Compound	Case	Method	Remark	Molecular adsorption energy (negative if bound) [eV]
Ru(0001) at full monolayer H* coverage on fcc sites	MoCl5 adsorbed, 1.01 nm² surface unit cell	RPBE//r2SCAN+rVV10	not checked against measurements; crowded by its periodic images; the adsorbed molecule is an ion	0.26
model SiOCH: methylated a-SiO₂, 2.8 Si-CH₃ nm⁻², 1.4 OH nm⁻²	(ethylcyclopentadienyl)(pyrrolyl)ruthenium adsorbed on a full inhibitor layer of (dimethylamino)trimethylsilane (bound by SiMe3(NMe2) + H* → SiC3H9* + C2H7N; 0.7 per nm²), 1.45 nm² surface unit cell	rev-vdW-DF2//r2SCAN+rVV10	not checked against measurements; one patch of a glass that a learned potential made; the slab may have a lower form	-0.61
bare molybdenum(110)	tetrakis(dimethylamido)hafnium adsorbed on a full inhibitor layer of 3-hexyne (bound by hexyne → C6H9* + ½ H2; 3.3 per nm²), 1.54 nm² surface unit cell	rev-vdW-DF2//r2SCAN+rVV10	not checked against measurements	-0.62
amorphous Al₂O₃ surface bearing 7.2 OH groups per nm²	MoO2Cl2 adsorbed on a full inhibitor layer of trichloro(propyl)silane (bound by Si(nPr)Cl3 + H* → SiC3H7Cl2* + HCl; 2.7 per nm²), 1.11 nm² surface unit cell	ωB97M-V//r2SCAN+rVV10	not checked against measurements; one patch of a glass that a learned potential made; the slab has a lower form	-0.76
bare copper(111)	1-octanethiol adsorbed, 1.48 nm² surface unit cell	optB88-vdW//r2SCAN+rVV10	not checked against measurements	-1.46
bare tungsten(110)	MoOCl4 adsorbed on a full inhibitor layer of butanethiol (bound by BuSH → C4H9* + S* + ½ H2; 2.7 per nm²), less one molecule per cell,, 1.48 nm² surface unit cell	r2SCAN+rVV10	not checked against measurements	-5.07
OH- and NH-terminated β-Si₃N₄(0001) (6.0 OH/nm², 6.0 NH/nm²)	butanal adsorbed, 1.50 nm² surface unit cell	HSE06-D3(BJ)//r2SCAN+rVV10	not checked against measurements; the slab has a lower form	-0.75
clean TiN(100)	HfCl4 adsorbed on a full inhibitor layer of ethanol (bound by EtOH → C2H5O* + ½ H2; 6.7 per nm²), 1.78 nm² surface unit cell	rev-vdW-DF2//r2SCAN+rVV10	not checked against measurements	-0.32
amorphous HfO₂ surface bearing 6.7 OH groups per nm²	aniline adsorbed, 1.19 nm² surface unit cell	ωB97M-V//r2SCAN+rVV10	not checked against measurements; one patch of a glass that a learned potential made	-1.50
native copper oxide modeled as Cu₂O(100) with 5.6 bridging OH nm⁻²	tetrakis(tert-butoxo)hafnium adsorbed, 1.43 nm² surface unit cell	rev-vdW-DF2//r2SCAN+rVV10	not checked against measurements; crowded by its periodic images; includes a rearrangement of the surface	-0.86